Rb3KIn2Br6 in C2/m by r2SCAN + SOC => valence spin splitting 0.00 meV, valence spin splitting coefficient α 0.00 eV Å, conduction spin splitting 0.00 meV, conduction spin splitting coefficient α 0.00 eV Å
KAlGe2O6 in C2/c by r2SCAN + SOC => valence spin splitting 0.00 meV, valence spin splitting coefficient α 0.00 eV Å, conduction spin splitting 0.00 meV, conduction spin splitting coefficient α 0.00 eV Å
TiSnO4 in I-4m2 by r2SCAN + SOC => valence spin splitting 3 meV, conduction spin splitting 0.00 meV
La3AgSnS7 in P6_3 by r2SCAN + SOC => valence spin splitting 29 meV, conduction spin splitting 8 meV